First-principles data

We ran HSE06 on Co<sub>2</sub>Ni<sub>5</sub>Pt<sub>5</sub> (space group No. 12) and found that its theoretical energy gap is 0.00 eV.
We ran sX-LDA on ordered Sn<sub>0.5</sub>Si<sub>2.5</sub>C (space group No. 25) (+5.4% shear, axes [010] and [100]) and found that its theoretical energy gap is 0.00 eV.
We ran r2SCAN on Ba<sub>2</sub>Bi<sub>2</sub>Pb (space group No. 36) and found that its theoretical energy gap is 0.34 eV.
When 87R-CSi (biaxial ε<sub>∥</sub> = -1.2%, (11-20) plane) is calculated with HSE06, the theoretical energy gap is 2.75 eV. Experimentally, unstrained CSi (phase not stated) has a band gap of 3.0 eV (indirect, at low temperature).
When HgSe<sub>2</sub>Te (space group No. 12) is calculated with sX-LDA, the theoretical energy gap is 0.41 eV.
When Al<sub>5</sub>InN<sub>6</sub> (space group No. 156) (biaxial ε<sub>∥</sub> = -1%, (0001) plane) is calculated with HSE06@PBE, the theoretical energy gap is 2.53 eV.
We ran PBEsol on Sc2GeO5 (space group C2/c) (+2% uniaxial strain along [010], other dimensions held) and found that its theoretical energy gap is 4.12 eV.
When IrRu<sub>2</sub>Ti<sub>3</sub> (space group No. 139) (biaxial ε<sub>∥</sub> = +1.2%, (001) plane) is calculated with PBEsol, the theoretical energy gap is 0.00 eV.